Relaxed structures from a DFT study of an ordered monolayer of the amine C6H7N (R-NH2 → RNH2*, R = phenyl) on bare Ir(111)

They can include metastable forms, forms that only their symmetry keeps from distorting, and reference structures, such as a clean host or a free molecule. Many lattices were held, and may come from another functional. Learned potentials proposed many of the starting structures, and made any amorphous part.

A slab (12 C, 14 H, 24 Ir and 2 N atoms), relaxed in rev-vdW-DF2 with the first 12 atoms held:
52
Lattice="-1.3555 7.0432 0 -5.4218 0 0 0 0 30" pbc="T T F"
Ir -5.422 1.565 1
Ir -2.711 1.565 1
Ir -4.066 3.913 1
Ir -1.355 3.913 1
Ir -5.422 6.261 1
Ir -2.711 6.261 1
Ir -4.066 0.782 3.213
Ir -1.355 0.782 3.213
Ir -5.422 3.13 3.213
Ir -2.711 3.13 3.213
Ir -4.066 5.478 3.213
Ir -1.355 5.478 3.213
Ir -4.068 2.342 5.416
Ir -1.356 2.343 5.408
Ir -5.424 4.699 5.437
Ir -2.712 4.696 5.422
Ir -6.774 7.038 5.439
Ir -4.074 7.036 5.438
Ir -5.432 1.581 7.618
Ir -2.701 1.579 7.614
Ir -4.058 3.897 7.617
Ir -1.37 3.893 7.62
Ir -2.709 6.247 7.611
Ir -5.415 6.265 7.682
N -5.506 6.194 9.886
H -5.481 5.183 10.074
H -6.459 6.539 10.061
H -4.212 1.754 10.473
C -4.534 6.907 10.654
C -3.345 1.234 10.889
H -3.286 5.169 10.919
C -3.41 6.233 11.143
C -2.388 1.92 11.64
H -2.504 2.995 11.805
C -2.477 6.923 11.921
C -1.283 1.247 12.163
H -1.622 6.396 12.355
H -0.539 1.78 12.756
H -3.754 4.694 13.412
N -4.703 4.329 13.494
H -4.704 3.336 13.72
H -4.43 6.94 13.945
C -5.559 5.119 14.263
C -5.318 6.499 14.406
H -1.47 3.49 14.777
C -1.281 4.566 14.869
C -4.84 0.247 15.147
H -4.62 1.312 15.274
C -2.151 5.372 15.603
C -1.908 6.74 15.748
H -3.028 4.924 16.078
H -1.232 0.318 16.335

A slab (12 C, 14 H, 24 Ir and 2 N atoms), relaxed in rev-vdW-DF2 with the first 12 atoms held:
52
Lattice="-1.3555 7.0432 0 -5.4218 0 0 0 0 30" pbc="T T F"
Ir -5.422 1.565 1
Ir -2.711 1.565 1
Ir -4.066 3.913 1
Ir -1.355 3.913 1
Ir -5.422 6.261 1
Ir -2.711 6.261 1
Ir -4.066 0.782 3.213
Ir -1.355 0.782 3.213
Ir -5.422 3.13 3.213
Ir -2.711 3.13 3.213
Ir -4.066 5.478 3.213
Ir -1.355 5.478 3.213
Ir -4.071 2.345 5.415
Ir -1.356 2.344 5.408
Ir -5.423 4.699 5.438
Ir -2.71 4.695 5.414
Ir -4.076 7.035 5.437
Ir -1.355 7.037 5.439
Ir -5.421 1.581 7.615
Ir -2.697 1.575 7.606
Ir -4.049 3.904 7.616
Ir -1.369 3.896 7.617
Ir -2.722 6.244 7.612
Ir -5.423 6.264 7.694
N -5.508 6.192 9.919
H -0.6 1.058 10.005
H -6.407 5.718 10.08
H -4.745 5.546 10.156
C -5.094 1.325 10.526
C -4.051 0.395 10.621
H -5.757 3.315 10.964
C -4.947 2.592 11.092
C -2.897 0.709 11.34
H -3.447 7.016 11.441
C -3.779 2.927 11.779
C -2.769 1.973 11.922
H -3.648 3.928 12.202
H -1.862 2.197 12.486
H -5.451 5.662 13.008
N -6.408 5.312 13.069
H -1 4.309 13.255
H -4.727 0.849 13.634
C -1.808 6.077 13.907
C -0.185 0.401 14.104
H -3.129 4.438 14.424
C -2.932 5.509 14.535
C -1.022 1.17 14.912
H -0.782 2.226 15.076
C -3.768 6.294 15.331
C -2.146 0.609 15.525
H -4.63 5.835 15.821
H -2.796 1.213 16.16

A slab (12 C, 14 H, 24 Ir and 2 N atoms), relaxed in rev-vdW-DF2 with the first 12 atoms held:
52
Lattice="-8.1328 0 0 0 -4.6954 0 0 0 30" pbc="T T F"
Ir -5.422 -3.13 1
Ir -2.711 -3.13 1
Ir 0 -3.13 1
Ir -6.777 -0.783 1
Ir -4.066 -0.783 1
Ir -1.355 -0.783 1
Ir -6.777 -3.913 3.213
Ir -4.066 -3.913 3.213
Ir -1.355 -3.913 3.213
Ir -5.422 -1.565 3.213
Ir -2.711 -1.565 3.213
Ir 0 -1.565 3.213
Ir -2.715 -4.689 5.442
Ir -4.055 -2.354 5.438
Ir -1.371 -2.359 5.44
Ir -6.779 -2.349 5.415
Ir -5.423 -0.004 5.411
Ir -0.001 -0.004 5.411
Ir -8.115 -3.125 7.614
Ir -5.44 -3.14 7.607
Ir -6.771 -0.788 7.62
Ir -4.087 -0.77 7.612
Ir -1.342 -0.783 7.598
Ir -2.704 -3.142 7.751
H -0.947 -0.192 9.755
N -2.84 -2.912 9.939
H -2.435 -1.966 10.046
H -3.858 -2.782 10.13
H -6.402 -2.674 10.331
H -5.552 -1.242 10.438
C -1.351 -0.049 10.771
N -5.708 -2.155 10.88
C -2.296 -3.751 11.005
H -0.161 -1.628 11.619
C -0.877 -0.833 11.825
H -7.259 -3.823 12.284
C -2.709 -3.498 12.318
C -5.891 -2.15 12.271
H -3.423 -2.699 12.523
H -4.564 -0.478 12.59
C -6.714 -3.098 12.894
C -5.194 -1.23 13.068
C -1.302 -0.598 13.133
C -2.203 -4.256 13.376
H -0.917 -1.216 13.948
C -6.838 -3.12 14.282
H -2.535 -4.036 14.394
C -5.303 -1.273 14.457
H -7.482 -3.871 14.744
C -6.128 -2.215 15.077
H -4.754 -0.545 15.057
H -6.221 -2.242 16.164

A slab (12 C, 14 H, 28 Ir and 2 N atoms), relaxed in rev-vdW-DF2 with the first 14 atoms held:
56
Lattice="-9.4882 -2.3477 0 0 -4.6954 0 0 0 30" pbc="T T F"
Ir -6.777 -5.478 1
Ir -4.066 -5.478 1
Ir -8.133 -3.13 1
Ir -5.422 -3.13 1
Ir -2.711 -3.13 1
Ir 0 -3.13 1
Ir -1.355 -0.783 1
Ir -8.133 -6.261 3.213
Ir -6.777 -3.913 3.213
Ir -4.066 -3.913 3.213
Ir -1.355 -3.913 3.213
Ir -5.422 -1.565 3.213
Ir -2.711 -1.565 3.213
Ir 0 -1.565 3.213
Ir -8.134 -4.69 5.417
Ir -5.417 -4.693 5.433
Ir -2.72 -4.697 5.44
Ir -0.001 -4.691 5.417
Ir -6.778 -2.345 5.413
Ir -4.068 -2.338 5.45
Ir -1.356 -2.345 5.412
Ir -9.486 -5.481 7.625
Ir -6.797 -5.486 7.606
Ir -8.135 -3.134 7.629
Ir -5.444 -3.124 7.615
Ir -2.694 -3.123 7.611
Ir -1.337 -0.784 7.611
Ir -4.068 -5.486 7.716
N -4.145 -5.324 9.9
H -3.808 -4.359 10.035
H -7.645 -5.27 10.165
H -5.156 -5.33 10.156
H -1.488 -0.727 10.155
C -3.408 -1.527 10.743
C -2.012 -1.461 10.782
N -7.005 -5.044 10.938
H -6.892 -4.029 11.002
H -8.699 -2.38 11.315
H -5.183 -2.46 11.542
C -4.09 -2.438 11.557
C -1.302 -2.321 11.614
H -0.211 -2.288 11.614
C -7.281 -5.678 12.16
C -8.176 -2.065 12.226
C -3.37 -3.274 12.415
C -1.975 -3.223 12.441
H -3.897 -3.98 13.061
H -1.412 -3.888 13.099
C -6.64 -5.255 13.335
H -5.959 -4.401 13.295
H -9.152 -3.507 13.497
C -8.441 -2.68 13.452
C -6.906 -5.879 14.552
C -7.812 -2.244 14.621
H -6.408 -5.523 15.456
H -8.026 -2.732 15.573

A slab (12 C, 14 H, 28 Ir and 2 N atoms), relaxed in rev-vdW-DF2 with the first 14 atoms held:
56
Lattice="-9.4882 -2.3477 0 0 -4.6954 0 0 0 30" pbc="T T F"
Ir -6.777 -5.478 1
Ir -4.066 -5.478 1
Ir -8.133 -3.13 1
Ir -5.422 -3.13 1
Ir -2.711 -3.13 1
Ir 0 -3.13 1
Ir -1.355 -0.783 1
Ir -8.133 -6.261 3.213
Ir -6.777 -3.913 3.213
Ir -4.066 -3.913 3.213
Ir -1.355 -3.913 3.213
Ir -5.422 -1.565 3.213
Ir -2.711 -1.565 3.213
Ir 0 -1.565 3.213
Ir -9.486 -7.041 5.409
Ir -8.12 -4.701 5.425
Ir -5.427 -4.704 5.432
Ir -2.71 -4.691 5.437
Ir -6.773 -2.35 5.435
Ir -4.058 -2.351 5.442
Ir -1.359 -2.351 5.42
Ir -9.485 -5.483 7.598
Ir -4.069 -5.477 7.621
Ir -8.161 -3.14 7.614
Ir -5.414 -3.14 7.615
Ir -1.341 -0.78 7.612
Ir -6.8 -5.473 7.687
Ir -2.718 -3.116 7.697
H -6.625 -2.172 9.766
N -6.668 -5.843 9.903
N -2.383 -3.213 9.921
H -1.361 -3.085 9.926
H -2.58 -4.219 10.036
H -5.711 -5.523 10.09
H -9.024 -2.305 10.42
H -4.835 -3.515 10.71
C -3.015 -2.444 10.94
C -7.565 -5.503 10.956
C -8.748 -6.223 11.142
C -4.32 -2.763 11.315
H -1.294 -1.217 11.341
C -2.323 -1.442 11.63
H -6.258 -4.014 11.746
C -7.202 -4.524 11.881
C -0.032 -3.613 12.271
H -0.944 -4.176 12.426
C -4.917 -2.127 12.402
H -5.938 -2.367 12.698
C -2.932 -0.809 12.718
C -7.984 -4.265 13.005
C -4.222 -1.152 13.115
C -9.153 -4.994 13.21
H -2.401 -4.742 13.291
H -7.675 -3.5 13.722
H -4.69 -5.346 13.964
H -0.294 -2.46 14.083

A slab (12 C, 14 H, 28 Ir and 2 N atoms), relaxed in rev-vdW-DF2 with the first 14 atoms held:
56
Lattice="-5.4218 -4.6954 0 1.3555 -7.0432 0 0 0 30" pbc="T T F"
Ir -4.066 -10.174 1
Ir -2.711 -7.826 1
Ir 0 -7.826 1
Ir -4.066 -5.478 1
Ir -1.355 -5.478 1
Ir -2.711 -3.13 1
Ir 0 -3.13 1
Ir -4.066 -8.608 3.213
Ir -1.355 -8.608 3.213
Ir -2.711 -6.261 3.213
Ir 0 -6.261 3.213
Ir -4.066 -3.913 3.213
Ir -1.355 -3.913 3.213
Ir 0 -1.565 3.213
Ir -2.711 -9.391 5.417
Ir -4.075 -7.052 5.447
Ir -1.356 -7.048 5.41
Ir -2.709 -4.697 5.411
Ir -0.002 -4.689 5.445
Ir -1.345 -2.354 5.436
Ir 0.001 -0.004 5.42
Ir -4.048 -10.182 7.615
Ir -2.692 -7.83 7.629
Ir -0.002 -7.808 7.615
Ir -4.064 -5.466 7.625
Ir -1.378 -5.493 7.613
Ir -2.721 -3.135 7.61
Ir 0.004 -3.138 7.73
H -0.129 -5.631 9.86
N -0.111 -2.928 9.901
H 0.282 -1.986 10.038
H -1.147 -2.85 10.068
H -3.355 -3.714 10.421
H -1.985 -9.106 10.686
C 0.289 -5.207 10.78
C 0.415 -3.827 10.912
N -2.87 -2.947 10.896
H 0.601 -7.127 11.698
C 0.681 -6.044 11.827
C -4.498 -7.977 12.098
H -2.571 -5.317 12.073
H -4.427 -6.89 12.212
C -2.557 -3.163 12.247
H -1.094 -8.102 12.722
C -2.42 -4.467 12.747
C -4.266 -10.203 13.023
C -2.323 -2.076 13.102
C -4.151 -8.816 13.156
H -3.967 -10.858 13.846
H -3.786 -8.384 14.09
C -2.077 -4.674 14.081
C -1.976 -2.292 14.434
H -1.972 -5.696 14.455
C -1.857 -3.59 14.937
H -0.449 -8.477 15.09
H -1.589 -3.753 15.982

A slab (12 C, 14 H, 32 Ir and 2 N atoms), relaxed in rev-vdW-DF2 with the first 16 atoms held:
60
Lattice="-10.8437 0 0 0 -4.6954 0 0 0 30" pbc="T T F"
Ir -8.133 -3.13 1
Ir -5.422 -3.13 1
Ir -2.711 -3.13 1
Ir 0 -3.13 1
Ir -9.488 -0.783 1
Ir -6.777 -0.783 1
Ir -4.066 -0.783 1
Ir -1.355 -0.783 1
Ir -9.488 -3.913 3.213
Ir -6.777 -3.913 3.213
Ir -4.066 -3.913 3.213
Ir -1.355 -3.913 3.213
Ir -8.133 -1.565 3.213
Ir -5.422 -1.565 3.213
Ir -2.711 -1.565 3.213
Ir 0 -1.565 3.213
Ir -8.132 -4.69 5.433
Ir 0.001 -4.692 5.406
Ir -9.478 -2.352 5.43
Ir -6.784 -2.35 5.434
Ir -4.067 -2.343 5.434
Ir -1.355 -2.344 5.406
Ir -5.414 -0.003 5.434
Ir -2.721 -0.005 5.43
Ir -5.425 -3.133 7.61
Ir -2.69 -3.13 7.603
Ir -0.018 -3.142 7.608
Ir -9.511 -0.782 7.602
Ir -6.775 -0.786 7.61
Ir -1.34 -0.795 7.609
Ir -8.141 -3.121 7.693
Ir -4.059 -0.772 7.697
N -8.145 -3.345 9.928
N -4.05 -0.995 9.933
H -8.813 -4.128 9.996
H -3.381 -1.777 10.001
H -7.202 -3.723 10.078
H -4.993 -1.372 10.085
H -1.672 -4.512 10.221
H -10.522 -2.166 10.218
C -3.729 -4.653 10.866
C -2.424 -4.153 10.935
C -8.464 -2.308 10.861
C -9.769 -1.807 10.93
H -5.715 -4.574 11.703
C -4.7 -4.173 11.749
H -6.478 -2.231 11.698
C -7.492 -1.827 11.743
C -2.097 -3.211 11.913
C -10.095 -0.864 11.909
H -1.071 -2.845 11.978
H -0.277 -0.498 11.974
C -4.364 -3.229 12.724
C -7.825 -0.88 12.714
C -3.058 -2.745 12.813
C -9.131 -0.395 12.804
H -5.126 -2.884 13.428
H -7.063 -0.533 13.417
H -9.396 -4.354 13.566
H -2.791 -2.012 13.577

A slab (12 C, 14 H, 32 Ir and 2 N atoms), relaxed in rev-vdW-DF2 with the first 16 atoms held:
60
Lattice="-8.1328 4.6954 0 -2.7109 -4.6954 0 0 0 30" pbc="T T F"
Ir -2.711 -3.13 1
Ir -6.777 -0.783 1
Ir -4.066 -0.783 1
Ir -1.355 -0.783 1
Ir -8.133 1.565 1
Ir -5.422 1.565 1
Ir -2.711 1.565 1
Ir -6.777 3.913 1
Ir -5.422 -1.565 3.213
Ir -2.711 -1.565 3.213
Ir -9.488 0.783 3.213
Ir -6.777 0.783 3.213
Ir -4.066 0.783 3.213
Ir -1.355 0.782 3.213
Ir -8.133 3.13 3.213
Ir -5.422 3.13 3.213
Ir -6.775 -2.346 5.431
Ir -4.065 -2.349 5.419
Ir -8.12 -0.006 5.429
Ir -5.423 -0.004 5.433
Ir -2.699 -0.007 5.43
Ir -6.775 2.348 5.42
Ir -9.485 2.352 5.433
Ir -8.132 4.694 5.431
Ir -2.718 -3.126 7.617
Ir -4.066 -0.79 7.611
Ir -8.13 1.565 7.612
Ir -5.432 1.564 7.617
Ir -2.709 1.564 7.606
Ir -6.775 3.91 7.606
Ir -6.788 -0.774 7.686
Ir -1.371 -0.78 7.686
H -6.639 -2.004 9.923
N -6.587 -0.975 9.904
N -1.093 -0.851 9.896
H -0.252 -0.255 9.926
H -5.601 -0.698 10.02
H -8.93 2.864 10.005
H -6.401 3.062 10.429
H -4.571 -3.064 10.473
C -2.046 -0.473 10.892
C -7.422 -0.385 10.903
C -8.724 -0.86 11.101
C -2.328 0.879 11.118
H -2.409 -2.508 11.498
H -5.893 0.982 11.563
C -2.64 -1.456 11.685
C -6.911 0.62 11.727
C -9.488 -0.352 12.154
C -3.176 1.238 12.167
H -7.788 3.964 12.324
H -6.098 -2.402 12.359
C -3.479 -1.089 12.738
C -7.678 1.116 12.783
C -3.744 0.258 12.989
C -8.965 0.625 13.007
H -3.915 -1.864 13.372
H -7.256 1.878 13.441
H -4.394 0.545 13.818
H -9.562 1.005 13.839

A slab (12 C, 14 H, 32 Ir and 2 N atoms), relaxed in rev-vdW-DF2 with the first 16 atoms held:
60
Lattice="-2.7109 9.3909 0 -5.4218 0 0 0 0 30" pbc="T T F"
Ir -5.422 1.565 1
Ir -2.711 1.565 1
Ir -4.066 3.913 1
Ir -1.356 3.913 1
Ir -5.422 6.261 1
Ir -2.711 6.261 1
Ir -6.777 8.608 1
Ir -4.066 8.608 1
Ir -4.066 0.782 3.213
Ir -1.355 0.782 3.213
Ir -5.422 3.13 3.213
Ir -2.711 3.13 3.213
Ir -6.777 5.478 3.213
Ir -4.066 5.478 3.213
Ir -5.422 7.826 3.213
Ir -2.711 7.826 3.213
Ir -2.713 0.005 5.444
Ir -0.004 0.001 5.412
Ir -4.067 2.344 5.428
Ir -1.362 2.344 5.427
Ir -5.425 4.702 5.425
Ir -2.713 4.695 5.417
Ir -6.777 7.041 5.428
Ir -4.076 7.04 5.435
Ir -5.428 1.556 7.617
Ir -4.066 3.921 7.603
Ir -1.359 3.918 7.61
Ir -2.709 6.255 7.614
Ir -6.793 8.611 7.616
Ir -4.051 8.613 7.625
Ir -2.706 1.555 7.686
Ir -5.409 6.255 7.696
N -2.832 1.896 9.875
H -3.773 2.321 9.872
N -5.556 6.349 9.919
H -2.154 2.665 9.962
H -6.54 6.066 10.027
H -5.49 7.365 10.064
H -4.602 0.02 10.533
C -4.696 5.626 10.798
C -2.693 0.945 10.928
H -6.013 3.931 10.896
H -3.21 7.186 10.859
C -3.734 0.051 11.202
C -3.491 6.194 11.23
C -5.075 4.36 11.257
H -0.757 1.677 11.516
C -1.564 0.979 11.751
C -2.689 5.497 12.137
C -4.274 3.679 12.176
C -6.367 8.631 12.335
H -1.748 5.929 12.483
H -4.582 2.701 12.554
C -3.075 4.242 12.616
H -7.202 7.973 12.578
C -1.492 0.156 12.876
C -5.253 8.677 13.177
H -2.446 3.709 13.333
H -0.617 0.21 13.527
H -5.209 8.044 14.066
